NaScSeTe (No. 160) by HSE → average volume per atom 25.9 Å3/atom
Cd₆Te₅Se (No. 8) by Stillinger-Weber (force field) → average volume per atom 32.9 Å3/atom